First-principles data

amorphous InGaZnO4 (cooled at 270 K/ps), Ga atom (neighbours O at 1.79, 1.89, 1.94, 2.06 and 2.11 Å; nearest metal Ga at 2.97 Å; 2.51 Å from the defect) at interstitial H (charge +1; as a hydroxyl; nearest metals Ga at 2.5 Å, Ga at 2.6 Å, Ga at 2.7 Å, In at 2.8 Å and Zn at 2.8 Å) | r²SCAN ΔSCF (remark: not checked against measurements; a learned potential made the glass; without the cell's charged background, about 0.2 eV higher per unit of positive charge) | Ga 2p binding energy relative to the average for gallium in the defect-free film 0.32 eV